| crystal | system | theory | remark | isotropic component of the ¹⁷O hyperfine tensor [MHz] | ¹⁷O hyperfine principal value (smallest in magnitude) [MHz] | principal ¹⁷O hyperfine coupling constant of intermediate magnitude [MHz] | largest-magnitude principal value of the ¹⁷O hyperfine tensor [MHz] |
|---|---|---|---|---|---|---|---|
| amorphous-phase InGaZnO₄ | O atom (neighbours Zn at 1.93 Å (which has 4 O), In at 2.13 Å (5 O), In at 2.13 Å (5 O), Zn at 2.40 Å (6 O); 2.49 Å from the defect) at an O vacancy holding two H (charge +1; as two H on metals; the missing O was bonded to 1 Ga and 3 Zn; nearest metals Zn at 1.8 Å, Zn at 1.9 Å, Zn at 2.6 Å, Ga at 3.1 Å and In at 3.4 Å) | LAK on r²SCAN geometries | a learned potential made the glass; the structure isn't a minimum in HSE06; this form is never the stable one in HSE06 | -26.1 | -8.4 | -8.7 | -61.2 |